formula	symmetry	case	functional	remark	result
In5N4Sb	I-4	-	mBJ	-	calculated band gap E_g 0.19 eV
AlCo2Ni	P4/mmm	-	N12	-	volume 11.0 Å^3/atom
CuRhS2	R-3m	-	GGA-PBEsol	without LO-TO splitting	highest-frequency Γ mode without LO–TO splitting 441 cm-1
BaSrPdGa	R3m	at 4 GPa	HSE	-	calculated band gap E_g 0.00 eV
Ta3In	Cmmm	-	SCAN+rVV10	-	volume 18.3 Å^3/atom
Zr8Pt2AgAu	I4/mmm	-1.6% biaxial strain in the (100) plane	r²SCAN	-	volume 20.3 Å^3/atom
W3Se2Te4	P-6m2	-0.8% uniaxial strain along [0001]	r²SCAN+rVV10	-	volume 24.5 Å^3/atom
SrPtSn2Si	I4mm	-	PET-OMat-S (machine-learned potential)	-	bulk elastic modulus 68 GPa